DFT results

DFT (r2SCAN) run on La2B4O9 (#2) finished: E_form = -3.09 eV atom⁻¹
DFT (r2SCAN) run on Cu2Re3N6 (#193) finished: shear modulus = 74 GPa, elastic modulus (E) = 200 GPa
DFT (r2SCAN) run on La3BiSe3 (#198), neutral Se vacancy finished: vacancy-induced change in total magnetic moment = 0.63 μ_B
r2SCAN+rVV10 run on MgAl2Te4 (Pc) finished: crystallographic density D_x = 4.33 g/cm³, energy relative to competing phases = -14 meV/atom, cohesive energy per atom = 3.44 eV atom⁻¹
hybrid DFT (HSE06) run on BiScTiO6 (#79) finished: calculated energy band gap = 3.21 eV
hybrid DFT (HSE06) run on ZrAuGa (#187) finished: calculated energy band gap = 0.00 eV
DFT (PBEsol) run on BaSrScGaSnO3 (P4/nmm) finished: net magnetic moment μ = 0.00 μB/atom
DFT (r2SCAN) run on AlZr6N8 (#225) finished: E_form = -1.79 eV atom⁻¹
DFT (r2SCAN) run on Ga2SiO5 (#62) finished: B_0 = 157 GPa
DFT (r2SCAN) run on Ta13O33 (#5) finished: largest atom-resolved magnetic moment = 0.73 μ_B, magnetization = 0.00 T, energy of the lowest non-ferromagnetic order relative to the ferromagnetic state = -4 meV per magnetic atom
DFT (r2SCAN) run on Bi3Ga5O12 (#1) finished: B_0 = 98 GPa
r2SCAN+U run on Ni2SiO4 (#74) finished: E_form = -2.05 eV atom⁻¹; vs lab value: Ni2SiO4 (Pnma): formation enthalpy -329.4 kcal/mol (298 K, from 800-1100 C equilibria, heat capacity assumed equal to Fe2SiO4, CO/CO2 equilibrium)
DFT (r2SCAN) run on SrO (P63/mmc) finished: E_form = -2.94 eV atom⁻¹; vs lab value: SrO (NaCl type, Fm-3m): formation enthalpy -592 kJ/mol, or -3.068 eV/atom (298 K)
DFT (r2SCAN) run on LaScGe (#62), (112) surface finished: electron work function = 3.18 eV
r2SCAN+rVV10 run on Ac4O5S (#164) finished: average volume per atom = 19.9 A^3/atom
DFT (r2SCAN) run on cubic CoGe, (110) surface finished: surface energy = 1.19 J/m^2